| formula | space group | system | functional | remark | result |
|---|---|---|---|---|---|
| wurtzite zinc oxide | P63mc, #186 | Bi on the Zn site (Bi_Zn), spin state with total moment 1 μB for defect charge +2 and 0 μB for defect charge +1 | DD-r2SCAN | such barriers missed their lab check, and real ones can be far lower | Marcus activation energy for electron capture by the defect in charge state +2 1.12 eV; height of the crossing point above the initial-state minimum in the configuration coordinate diagram, hole capture at q = +1 0.00 eV; hole capture barrier from Marcus theory (initial charge state +1) 0.00 eV |
| germanium-I | - | C–P defect pair (C_Ge–P_Ge), spin state with total moment 1 μB for defect charge 0 and 0 μB for defect charge -1 | DD-r2SCAN | the pair isn't bound at some charges; such barriers missed their lab check, and real ones can be far lower | Marcus activation energy for electron capture by the defect in charge state 0 0.00 eV; hole capture barrier from Marcus theory (initial charge state -1) 0.38 eV |
| zinc-blende GaP | F-43m | Ir on Ga's site, net spin 1 μB at charge +1 and 0 μB at charge 0 | DD-r2SCAN | the spin is unsure; a lower electronic state was found; other motions may carry the capture; such barriers missed their lab check, and real ones can be far lower | Marcus activation energy for electron capture by the defect in charge state +1 1.98 eV |
| β-gallium oxide | - | F–vacancy defect pair (F_O–V_Ga), Ga site: 4-fold O coordination, mean distance 1.84 Å, O site: 3-fold Ga coordination, mean distance 1.91 Å, net moment 3 μB (q = +1) and 2 μB (q = 0), metastable geometry for q = 0 | HISS | the spin is unsure; such barriers missed their lab check, and real ones can be far lower | Marcus activation energy for electron capture by the defect in charge state +1 0.79 eV |
| cubic ceria | - | Sc on the Ce site (Sc_Ce), spin state with total moment 3 μB for defect charge +2 and 2 μB for defect charge +1 | r²SCAN | the same atoms are lower as another defect; the carrier changes its orbital on the way; from an extrapolated curve; such barriers missed their lab check, and real ones can be far lower | Marcus activation energy for electron capture by the defect in charge state +2 0.48 eV; height of the crossing point above the initial-state minimum in the configuration coordinate diagram, hole capture at q = +1 0.18 eV; hole capture barrier from Marcus theory (initial charge state +1) 0.19 eV |
| cubic yttrium oxide | Ia-3, #206 | Co on the Y site (Co_Y), 6-fold O-coordinated Y site, mean distance 2.28 Å, total magnetic moment 3 μB for q = +1 and 4 μB for q = 0, metastable configuration for q = +1 | DD-r2SCAN | the same atoms are lower as another defect; the host also self-traps holes; such barriers missed their lab check, and real ones can be far lower | hole capture barrier from Marcus theory (initial charge state 0) 0.00 eV |
| bixbyite indium oxide | Ia-3, #206 | N–vacancy defect pair (N_O–V_In), In site surrounded by 6 O atoms averaging 2.19 Å away, m_tot(q = +2) = 0 μB, m_tot(q = +1) = 1 μB | HISS | it has rearranged away from the named sites; one charge is never the lowest (negative U); the host also self-traps holes; from an extrapolated curve; such barriers missed their lab check, and real ones can be far lower | hole capture barrier from Marcus theory (initial charge state +1) 0.20 eV |
| 4H-SiC | P63mc | Fe on Si's site, on the hexagonal site of Si, net spin 3 μB at charge +1 and 4 μB at charge 0 | HSE | the spin is unsure; such barriers missed their lab check, and real ones can be far lower | hole capture barrier from Marcus theory (initial charge state 0) 0.03 eV |
| A-lanthanum oxide | - | C on the O site (C_O), M_tot = 0 μ_B at q = +6, M_tot = 1 μ_B at q = +5, metastable state at q = +6 | HISS | one charge is never the lowest (negative U); an unsure charge correction; other motions may carry the capture; the carrier moves to other atoms on the way, and a lower barrier may exist; such barriers missed their lab check, and real ones can be far lower | Marcus activation energy for electron capture by the defect in charge state +6 0.02 eV |
| wurtzite GaN | P63mc | vacancy of Ga next to interstitial F, net spin 1 μB at charge +1 and 2 μB at charge 0 | HISS | the spin is unsure; may be a broken-symmetry spin state; the same atoms are lower as another defect; other motions may carry the capture; such barriers missed their lab check, and real ones can be far lower | Marcus activation energy for electron capture by the defect in charge state +1 0.99 eV |
| zinc blende gallium arsenide | - | vacancy–H defect pair (V_As–H_i), spin state with total moment 1 μB for defect charge -1 and 0 μB for defect charge -2 | HISS | one charge is never the lowest (negative U); the same atoms are lower as another defect; one vibration describes it poorly; from an extrapolated curve; such barriers missed their lab check, and real ones can be far lower | Marcus activation energy for electron capture by the defect in charge state -1 0.02 eV; hole capture barrier from Marcus theory (initial charge state -2) 0.08 eV |
| alpha-quartz SiO2 | P3221 | S on O's site next to Sn on Si's site, net spin 0 μB at charge +2 and 1 μB at charge +1, in a metastable form at charge +2 | HISS | it has rearranged away from the named sites; one charge is never the lowest (negative U); a lower electronic state was found; one vibration describes it poorly; the carrier changes its orbital on the way; such barriers missed their lab check, and real ones can be far lower | Marcus activation energy for electron capture by the defect in charge state +2 1.55 eV; height of the crossing point above the initial-state minimum in the configuration coordinate diagram, hole capture at q = +1 1.16 eV; hole capture barrier from Marcus theory (initial charge state +1) 0.40 eV |
| diamond cubic silicon | Fd-3m, #227 | Au–Bi defect pair (Au_Si–Bi_Si), M_tot = 3 μ_B at q = +1, M_tot = 2 μ_B at q = 0, metastable state at q = 0 | HSE | the spin is unsure; such barriers missed their lab check, and real ones can be far lower | Marcus activation energy for electron capture by the defect in charge state +1 1.79 eV; height of the crossing point above the initial-state minimum in the configuration coordinate diagram, hole capture at q = 0 0.06 eV; hole capture barrier from Marcus theory (initial charge state 0) 0.06 eV |
| rutile titanium dioxide | - | Hg on the Ti site (Hg_Ti), spin state with total moment 1 μB for defect charge +1 and 0 μB for defect charge 0 | r²SCAN | one charge is never the lowest (negative U); depends on the cell's size; from an extrapolated curve; such barriers missed their lab check, and real ones can be far lower | Marcus activation energy for electron capture by the defect in charge state +1 0.41 eV |
| ZB indium phosphide | - | In on the P site (In_P), spin state with total moment 2 μB for defect charge +2 and 3 μB for defect charge +1 | HSE | the spin is unsure; such barriers missed their lab check, and real ones can be far lower | Marcus activation energy for electron capture by the defect in charge state +2 0.41 eV; height of the crossing point above the initial-state minimum in the configuration coordinate diagram, hole capture at q = +1 0.00 eV; hole capture barrier from Marcus theory (initial charge state +1) 0.02 eV |
| alpha-Al2O3 | R-3c | W on Al's site, net spin 0 μB at charge -3 and 1 μB at charge -4 | r²SCAN | one charge is never the lowest (negative U); a lower electronic state was found; an unsure charge correction; one vibration describes it poorly; a lower state was found; from an extrapolated curve; such barriers missed their lab check, and real ones can be far lower | Marcus activation energy for electron capture by the defect in charge state -3 0.36 eV |